formula  space group  case  method  remark  result
Ni12AlAgCu2  No. 2  -  hybrid DFT (HSE06)  -  density of states within about 0.4 eV of the Fermi level 0.296 states/eV per atom; spin polarisation near the Fermi level -28.04 %; largest spin moment on one atom 0.974 μB
Hf6NiSe2  P-62m  -  PBEsol+DMFT  -  largest lasting moment of a d shell in the paramagnet 0.081 μB; largest instantaneous moment of a d shell 1.066 μB; mass enhancement of the quasiparticles 1.043
CaCo2Sn2  No. 139  (101) surface, 11.7 Å thin film  DFT (r2SCAN)  -  surface energy 1.27 J/m²
Ti2NbCN2  No. 107  (100) surface, 4.6 Å thin film  r2SCAN+D3(BJ)-ATM  doubtful  density of states within about 0.2 eV of the Fermi level 0.438 states/eV per atom
BaYAgSe3  No. 63  (110) surface, 12.1 Å thin film  r2SCAN+rVV10  -  surface energy 0.78 J/m²
OsCd2C6N6  P-31m  S substituting for N, 1 in 18  DFT (PBEsol)  -  net spin moment of the cell 1 μB; largest spin moment on one atom 0.262 μB
MgCdHg2Te4  No. 160  (11-20) surface, 6.9 Å thin film  hybrid DFT (HSE06)  -  computed smallest direct gap 1.903 eV
MgZrSe2  No. 194  (10-10) surface, 9.6 Å thin film  r2SCAN+D3(BJ)+SOC  -  computed band gap 0.00 eV
BaAl2Ga2O7  P63/m  -  DFT (LDA)  doubtful: it includes the strain energy of another functional's geometry  energy of mixing from BaGa4O7 and BaAl4O7 in the P63/m structure 24.63 meV/atom
V2Pt9Ag  No. 123  -  DFT (r2SCAN)  -  density of states within about 0.4 eV of the Fermi level 0.874 states/eV per atom; spin polarisation near the Fermi level 28.14 %; largest spin moment on one atom 1.356 μB
Pt3Cu  R-3m  -  DFT (PBEsol)  -  formation energy -0.07 eV per atom
Cs2ReFBr5  No. 107  (100) surface, 3.7 Å thin film  DFT (PBEsol)  not the ground state  net magnetic moment 0.33 μB per atom
vanadium dioxide  No. 87  (100) surface, 15.0 Å thin film  DFT (LDA)  doubtful: it includes the strain energy of another functional's geometry  surface energy 0.74 J/m²
rock-salt hafnium carbide  -  nickel replacing hafnium (Ni(Hf)), 1/16 substitution  DFT (r2SCAN)  -  lattice constant a 4.620 Å; mean distance from the doped site to its 6 nearest neighbours 2.301 Å; change in volume per atom -1.341 %
thortveitite (Sc2Si2O7)  C2/m  Li substituting for Si, 1 in 6  DFT (PBEsol)  -  computed widest gap near the Fermi level 3.665 eV; computed gap between filled and empty levels 0.141 eV
Fe4Rh4Ni5  No. 2  -  DFT (r2SCAN)  -  density of states within about 0.4 eV of the Fermi level 0.680 states/eV per atom; spin polarisation near the Fermi level -35.57 %; largest spin moment on one atom 3.252 μB
ZrTaSn2Se8  No. 10  -  rVV10  -  density of states within about 0.4 eV of the Fermi level 0.346 states/eV per atom; shear modulus (Hill average) 16.48 GPa; Young's modulus (Hill average) 42.51 GPa; Poisson's ratio (Hill average) 0.290
Cs2Sb2Al2O7  P-3m1  (10-10) surface, 9.9 Å film  HISS  -  computed smallest direct gap 2.650 eV
Mg2Cd2S3Te  P3m1  (11-20) surface, 10.5 Å film  vdW-DF2  -  ionization potential 5.55 eV
YZrGe  No. 129  (100) surface, 4.1 Å thin film  DFT (r2SCAN)  -  density of states within about 0.2 eV of the Fermi level 1.644 states/eV per atom
TiV6Mn2  C2/m  (100) surface, 17.6 Å film  DFT (r2SCAN)  -  work function 4.11 eV
ScNiZn3  No. 221  neutral interstitial zinc (Zn(i)), 30-atom simulation cell, with respect to the elemental phases  DFT (PBEsol)  -  formation energy 0.83 eV
MgCu3Zn9  No. 2  neutral magnesium-on-copper antisite (Mg(Cu)) (next to 2 Cu and 8 Zn), 26-atom simulation cell  DFT (PBEsol)  -  density of states within about 0.4 eV of the Fermi level 0.304 states/eV per atom
Hf2NiP  No. 11  -  hybrid DFT (HSE06)  -  density of states within about 0.4 eV of the Fermi level 0.415 states/eV per atom
CuAl7  No. 1  neutral copper-on-aluminum antisite (Cu(Al)) (next to 12 Al), 32-atom simulation cell  DFT (r2SCAN)  -  density of states within about 0.4 eV of the Fermi level 0.317 states/eV per atom
Mg3Ga13  No. 38  -  hybrid DFT (HSE06)  doubtful  density of states within about 0.4 eV of the Fermi level 0.363 states/eV per atom
Mg2YAu2  No. 139  -  hybrid DFT (HSE06)  -  density of states within about 0.2 eV of the Fermi level 0.445 states/eV per atom
Ba2Sr2Ge2AsSe7  P1  close pair  DFT (r2SCAN)  -  computed widest gap near the Fermi level 1.441 eV; computed gap between filled and empty levels 1.441 eV
Ba3Pt7Pd2  C2/m  neutral Ba interstitial, 36-atom cell  DFT (r2SCAN)  -  density of states within about 0.4 eV of the Fermi level 0.469 states/eV per atom
Ni7Al3  C2/m  neutral Al vacancy (next to 2 Al and 10 Ni), 30-atom cell  DFT (LDA)  -  density of states within about 0.4 eV of the Fermi level 0.945 states/eV per atom
ThPt2  No. 139  -  DFT (LDA)  -  density of states within about 0.2 eV of the Fermi level 0.321 states/eV per atom
Sn2PtSe6  No. 148  -  rev-vdW-DF2  doubtful: two programs disagree under rev-vdW-DF2  computed band gap 0.57 eV